Mg2ZrAu [P3]
functional: DFT (r2SCAN)
mass density: 6.93 g/cc
formation energy with respect to competing phases: 45 meV atom⁻¹
cohesive energy of the solid: 3.50 eV atom⁻¹
density of states at the Fermi level: 0.55 per eV per atom

BaCu4O5 [C2/m, monoclinic]
functional: DFT (r2SCAN)
mass density: 6.08 g/cc
formation energy with respect to competing phases: 37 meV atom⁻¹
cohesive energy of the solid: 4.35 eV atom⁻¹
density of states at the Fermi level: 0.08 per eV per atom

NaLiS [P-62m, hexagonal]
functional: r²SCAN+rVV10
mass density: 2.02 g/cc
formation energy with respect to competing phases: 40 meV atom⁻¹
cohesive energy of the solid: 3.31 eV atom⁻¹

Sr6(O2)7 [P-1, triclinic]
functional: DFT (r2SCAN)
mass density: 4.24 g/cc
formation energy with respect to competing phases: 51 meV atom⁻¹
cohesive energy of the solid: 4.37 eV atom⁻¹